ordered Hf3Te0.5Se1.5 [Amm2], biaxially strained by +1% in the (001) plane by MVS → density of states within about 0.2 eV of the Fermi level 0.299 states/eV per atom